Formula & Symmetry & Case & Functional & Remark & Result \\
\hline
an extra Pd atom in amorphous HfO2 & - & charge 0, mean over cells & PBEsol on r2SCAN geometries & not checked against measurements; a learned potential made the glass; may be too low, as a lower state was found & diffusion barrier for 10 Å of travel starting at the global-minimum site 2.09 eV \\
interstitial O near the interface of SiO2 on 4H-SiC(11-20) & - & 1.1 Å into the 4H-SiC from interface 2, bonded to 2 Si at charge 0, bonded to 2 Si at charge -2 & HISS & one site in one model; its rebonding leaves an atom further out short of a bond; not converged with the cell's size; its depth differs with its charge; the same calculation in HSE06 missed its lab check & Fermi level above the 4H-SiC VBM at which charge states -1 and -2 have equal formation energy 2.73 eV \\
α-GaN & - & Fe-F pair ($\mathrm{Fe_{Ga}}$–$\mathrm{F_{N}}$), charge +1, spin 2, about Cs symmetry, nucleus: Ga with 4 N at 1.94 to 1.96 Å, 2.88 Å from the atom with the most spin, mean of 2 alike & DFT-HSE06 & the isotropic part lacks core polarization & smallest-magnitude principal value of the ⁶⁹Ga hyperfine tensor 8.04 MHz; middle principal value of A(⁶⁹Ga) by magnitude 8.54 MHz; ⁶⁹Ga principal hyperfine coupling constant (largest in magnitude) 10.8 MHz \\
bilayer In$_2$S$_3$ in the α-In$_2$Se$_3$ structure with oppositely polarized layers (octahedral sides inward, AbBcA BaCcB stacking) & - & P$_⊥$ = 1 GPa, sites bottom → top, anions uppercase & rev-vdW-DF2 & not checked against measurements; a layer's own planes slip at some shifts, so it may keep its form only by symmetry & energy of the valence band top measured from the vacuum level above -5.529 eV; E$_{CBM}$ w.r.t. the vacuum above the top surface -4.735 eV \\
NiGe & Pnma, no. 62 & (001) surface, MnP prototype, axis order b < a < c, 17.4-Å slab, 1×1 relaxation cell, cleavage between planes spaced 1.00 Å, Ge termination on both surfaces & DFT-r2SCAN & - & E$_{vac}$ − E$_F$ 4.61 eV \\
3C-SiC & F-43m & interstitial C, 3C polytype, charge +2, D2d symmetry, local vibrational mode: the highest of 2, mainly a stretch of C-C & DFT-r2SCAN & - & change in harmonic wavenumber when the defect's carbon-12 atom is replaced by carbon-13 -34.0 cm^-1; change in harmonic wavenumber when one carbon-12 atom 1.26 Å from the defect's carbon is replaced by carbon-13 -34.0 cm^-1 \\
reaction Ni(tmeda)Cl2* → NiCl2* + tmeda* on Ni/Si-terminated NiSi(111) precovered with 2.6 Si per nm² & - & 1.54 nm² cell, tmeda: tetramethylethylenediamine & harmonic transition-state theory on optB88-vdW//rev-vdW-DF2 & the same calculation in rev-vdW-DF2 missed its lab check on clean surfaces' barriers; the saddle has no imaginary mode on a rigid slab; the surface itself rearranges; DFT didn't follow the whole path; may be too fast, as any rise to the separated fragments isn't counted; further bonds break past the saddle & log10 of the reactive sticking coefficient at 300 °C 0.0 \\
clean Si$_{0.5}$Ge$_{0.5}$(001) with the 2×1 reconstruction & - & gain peak (mostly the Si-H stretch of SiH bonded to two Ge and Si) in the infrared difference spectrum (after less before, reacting groups only, field normal to the surface, 20 cm-1 line width) of the step GeH4(g) → GeH3* + H* (at the two atoms of one dimer (bare Si and bare Si)), slab model with a cell area of 2.5 nm² & r2SCAN+rVV10 & the product may have lower forms & harmonic frequency 2153 cm^-1 \\
amorphous SiO2 with 4.1 OH per nm² & - & etch step (*O)3SiF + Cl2(g) → (*O)2SiClF + *OCl (Cl2 breaking the Si-O back bond), at the Si that starts bonded to F at 1.59, O at 1.60, O at 1.63 and O at 1.63 Å, whose 1.63 Å bond breaks, 1.45 nm² cell & HSE06-D3(BJ)//r2SCAN+rVV10 & one patch of a glass that a learned potential made; one site of one small amorphous model; the reference surface relaxed to a lower form; the surface is metastable, as it has a lower form & calculated thin-slab energy gap before the reaction step, taking surface states into account 7.41 eV; HOMO level of the slab before the etch step (E$_{vac}$ = 0) -9.22 eV; vacuum-aligned LUMO level of the starting slab -1.80 eV; calculated band gap of the thin slab with adsorbed products, including surface states 5.51 eV \\
gas-phase dissociative electron attachment e⁻ + InCl2(hmds) → InCl(hmds) + Cl⁻ & - & hmds: bis(trimethylsilyl)amido & r2SCAN-D4//ωB97X-D3(BJ) & not checked against measurements & thermochemical reaction threshold ΔE(0 K) 0.24 eV \\
a-InGaZnO$_4$ with OH coverage of 6.9 nm⁻² & - & surface Zn atom (bonded to 4 O; 2.5 Å below the adsorbate-free surface's top heavy atom) beside the adsorbed product of the step O-HfCl3* + H2O → O-HfCl2(OH)* + HCl (earlier: HfCl4 binds at O-H and loses Cl as HCl), adsorbate coverage of 0.86 per nm² & r2SCAN+rVV10 & one small patch, and a learned potential made the glass; the surface is metastable, as it has a lower form; the product may have lower forms & smallest bonded Zn–O distance 1.89 angstrom; largest bond length d(Zn–O) 2.03 angstrom \\
Ni_Al at the CSL interface between Al$_3$Sc(111) and bilayer graphene & - & 1 solute atom/0.87 nm², supercell matching 3:16 surface cells, rotation θ = 30°, ε(graphene) = 1.8%, 1.8% & r2SCAN+rVV10 & the same calculation in r2SCAN missed its lab check; an idealized interface, with no sites tried inside the graphene & change in ideal work of separation per segregant atom, Rice-Wang thermodynamic model, segregant on the Al$_3$Sc fracture surface (negative if embrittling) 0.04 eV; solute effect on work of separation, ΔW$_{sep}$ per unit area, solute on the Al$_3$Sc cleavage surface 0.01 J/m^2 \\
the La adatom on Si-terminated ThSi2-type LaSi2(101) & - & top atoms shifted to the lowest form found in the cut's own cell & RPBE + transition-state theory with r2SCAN vibrations & the same calculation in r2SCAN missed its lab check on pure metals' adatoms; its lowest form is La on Si's site plus Si adatom; a lower path may exist; this form of the face wouldn't be stable in equilibrium & base-10 logarithm of the defect diffusion coefficient (cm²/s) across [010] at 300 °C -10.5; log10 of the surface diffusion coefficient for mass transport times layer thickness, δD_s in cm³/s, at 100 °C across [010] for the stoichiometric crystal -39.0; log10 of the surface diffusion coefficient for mass transport times layer thickness, δD_s in cm³/s, at 300 °C across [010] for the stoichiometric crystal -28.7; log10 of the surface diffusion coefficient for mass transport times layer thickness, δD_s in cm³/s, at 400 °C across [010] for the stoichiometric crystal -25.9 \\
HfZrO$_4$ & Pc, no. 7 & La-for-Hf substitution ($\mathrm{La_{Hf}}$), polar orthorhombic phase, Hf and Zr in alternate (001) planes, charge +1, spin 1, about C1 symmetry, nucleus: Zr with 7 O at 2.03 to 2.28 Å, 8.3 Å from the atom with the most spin & DD-PBE0 on HSE06 geometries & a lower, rearranged state exists; the defect's images may have set the spin's place; the isotropic part lacks core polarization & Zr-91 spin-dipolar hyperfine constant A$_{dip}$ (A∥ = A$_{iso}$ + 2A_dip) -2.83 MHz \\
dissociation of MoF$_4$* into MoF$_3$* and F* on the Si-terminated Mo$_3$Si(110) surface precovered with 17.7 Si atoms/nm² & - & periodic surface cell of 1.35 square nanometres & optB88-vdW//rev-vdW-DF2 & the same calculation in rev-vdW-DF2 missed its lab check on clean surfaces' barriers; an adsorbed state may be short-lived; the surface itself rearranges; the search may have missed a lower arrangement of the layer; no saddle, as the path falls straight to the products; the top lies below the separated reactants or products & E$_{max}$(proposed path) − E(separately adsorbed products) 1.09 eV \\
alpha-Al$_2$O$_3$ & - & Y-Si pair ($\mathrm{Y_{Al}}$–$\mathrm{Si_{Al}}$), defect charge of -1 & DFT-r2SCAN & such values missed their lab check, which had only other elements & Al 2p core-electron binding energy shift ΔCEBE referenced to defect-free bulk (initial-state model, mean of 2 atoms at a distance of 2.9 Å from the defect centre) -0.51 eV; Al 2p core-electron binding energy shift ΔCEBE referenced to defect-free bulk (initial-state model, mean of 3 atoms at a distance of 3.1 Å from the defect centre) -0.84 eV \\
reaction [Ce(SO$_4$)(H$_2$O)$_7$]²⁺ + SO$_4$²⁻ ⇌ [Ce(SO$_4$)$_2$(H$_2$O)$_5$] + 2 H$_2$O in aqueous solution & - & ligand, in any protonation state: sulfate & ωB97M-V/SMD//B3LYP-D4 with 12 explicit outer waters & this method missed its lab check; the method's mean absolute error on like measurements is 2.5 log units & log stability constant (log₁₀ K) at 25 °C 7.0; standard reaction Gibbs energy at 25 °C -40.2 kJ/mol \\
monoclinic ZrO$_2$ & - & N-La pair ($\mathrm{N_{O}}$–$\mathrm{La_{Zr}}$), charge -1, spin 1/2, on the O site with 4 Zr at a mean 2.21 Å, about C1 symmetry, nucleus: Zr with 6 O at 2.05 to 2.36 Å and 1 N at 2.19 Å, 2.19 Å from the atom with the most spin & DD-PBE0 on HSE06 geometries & this charge is never the stable one & C$_Q$(⁹¹Zr) -30.8 MHz; ∫(ρ↑ − ρ↓) dV over the atom's Voronoi cell -0.004 electrons \\
hydroxylated β-Ga2O3(010), with 5.8 terminal OH and 5.8 bridging OH per nm² & - & Ga atom (in CH4GaO; bonded to O and C, and to 2 O of the surface) of the adsorbed product of the step O-GaMe2* + H2O → O-GaMe(OH)* + CH4 (earlier: GaMe3 binds at O-H and loses Me as CH4), coverage 0.73 per nm² & PBEsol ΔSCF on r2SCAN+rVV10 geometries & its lab check passed, but had no case like this; its calibration, in a metal, may not carry over; the product may have lower forms & Ga 2p3/2 binding energy (referenced to the vacuum level of the adsorbate-free surface, calibrated to one measured line) 1122.76 eV \\
B diffusion along the fcc Ir Σ3[1$\bar{1}$0](111) STGB & - & - & DFT-PBEsol & the same calculation in r2SCAN missed its lab check & E(substitutional B) − E(most stable B state there) 0.66 eV; energy of the B interstitial relative to the lowest-energy B configuration there 0.00 eV \\
amorphous In-Zn oxide (In:Zn = 1:2) & - & O atom (bonded to 1 In and 2 Zn; 3.73 Å from the defect) at an O vacancy holding two H (charge +2; as one H on metal and a hydroxyl; the missing O was bonded to 2 In and 2 Zn; nearest metals In at 2.1 Å, Zn at 2.1 Å, Zn at 2.4 Å, In at 2.8 Å and Zn at 3.0 Å) & LAK on r2SCAN geometries & such values missed their lab check; a learned potential made the glass & ¹⁷O C_Q -2.80 MHz \\
Pd$_2$Si & P$\bar{6}$2m, no. 189 & Os interstitial ($\mathrm{Os_{i}}$) & optB86b-vdW on r2SCAN geometries & not checked against measurements; it pushes an atom of Pd off its site & dissolution energy of Os, referenced to bulk Os 1.85 eV \\
gaseous RhH(C2H4)Cp(SH) & - & - & ωB97X-D3(BJ) & - & dipole moment μ 4.09 D \\
amorphous Sc2O3 & - & one Kr atom, at one cell's bottleneck, in a ring of 5 Sc and 5 O atoms, centred 0.7 Å from the nearest atom of the undisturbed glass, closest contact Kr to Sc 2.52 Å & r2SCAN+rVV10 & a learned potential made the glass; bonds of the glass change; counted from a lower form of the glass; one of the path's saddles is unconfirmed, so the barrier may be too low; a lower path may be missing & jump distance 3.0 angstrom; maximum displacement of any glass atom between the initial and final states of the hop 2.2 angstrom; E$_{TS}$ − E(shallower site) for that single hop at coarser settings 0.03 eV; single-hop migration barrier from the deeper site (coarser settings) 3.41 eV \\
clean InP(001)-2×4 reconstruction with mixed dimers & - & reaction SbH3(g) → SbH2* + H* (dissociative adsorption; SbH2 goes to the In atom and H to the P atom) at the two atoms of one dimer (bare In and bare P), computational cell spanning 2.77 nm^2 & transition-state theory on RPBE//r2SCAN+rVV10 & r2SCAN+rVV10 missed its lab check on barriers & common logarithm of the reaction rate in s⁻¹ per open site under 1 Torr of reactant gas at 400 °C -1.5; common logarithm of the reaction rate in s⁻¹ per open site under 1 Torr of reactant gas at 550 °C -0.7; common logarithm of the reaction rate in s⁻¹ per open site under 1 Torr of reactant gas at 700 °C -0.1 \\
anatase TiO$_2$ & I4$_1$/amd, no. 141 & H-Y pair ($\mathrm{H_{i}}$–$\mathrm{Y_{Ti}}$), charge +1, spin 1/2, about Cs symmetry, nucleus: O with 3 Ti at 1.92 to 1.99 Å, 2.69 Å from the atom with the most spin, mean of 2 alike & PBEsol on HSE06 geometries & a lower, rearranged state exists; the sign means little, as η is near 1 & ¹⁷O quadrupole coupling constant 1.12 MHz \\
Ta$_2$AlC & P6$_3$/mmc, no. 194 & Fe-for-C substitution ($\mathrm{Fe_{C}}$) & PBEsol on r2SCAN geometries & not checked against measurements & dissolution energy of Fe with bulk Fe and diamond as reference states 5.33 eV \\
amorphous phase of In-Ga-Zn-O with 2:1:3 cation stoichiometry & - & Zn atom (bonded to 5 O at 1.91 to 2.39 Å), defect-free, melt-quenched sample 7 & HSE06 on r2SCAN geometries & such values missed their lab check; a learned potential made the glass & ⁶⁷Zn NMR quadrupolar coupling parameter C_Q -20.4 MHz \\
the gas-phase dissociation ZrF2(NMe2)2⁺ → ZrF2(NMe2) + NMe2⁺ (rearranged) & - & - & ωB97M-V//ωB97X-D3(BJ) & not checked against measurements & energy change on dissociation at 0 K 1.84 eV \\
O vacancy defect near the interface of an amorphous SiO$_2$ film with a β-Ga$_2$O$_3$($\bar{2}$01) substrate & - & 0.4 Å into the amorphous SiO2 from interface 1, total charge +2, reaction: H in the O vacancy + H on a nearby anion → the vacancy + H2 & DFT-r2SCAN & one path at one site in one model; an end point may not be fully relaxed; the reactants have a lower arrangement; the products have a lower arrangement; not checked against measurements & energy of the final state relative to the initial state -0.52 eV \\
V_O–H complex near the a-Al$_2$O$_3$/a-SiO$_2$ interface & - & 2.1 angstroms inside the Al$_2$O$_3$ (amorphous) from interface 1 & DFT-HSE06 & one site in one model; this method missed its lab check & Fermi-contact term A$_{iso}$ for Al-27, atom of highest spin density, q = 0 799.2 MHz \\
monoclinic HfO$_2$ & P2$_1$/c, no. 14 & Sn-N pair ($\mathrm{Sn_{Hf}}$–$\mathrm{N_{O}}$), charge-state-specific ground-state geometry & DFT-HSE06 & not checked against measurements & relaxation volume in charge state +1 with the Fermi level at the valence band maximum 2.4 Å³; trace of the relaxation volume tensor for q = +1, E$_F$ at the CBM 2.4 Å³; biaxial strain coefficient of the formation energy ((001) plane, tensile strain positive) in charge state +1, Fermi energy at the valence-band maximum 20 meV/%; strain derivative of the defect formation energy under uniaxial tension along [100], charge state +1, Fermi level at the VBM 11 meV/% \\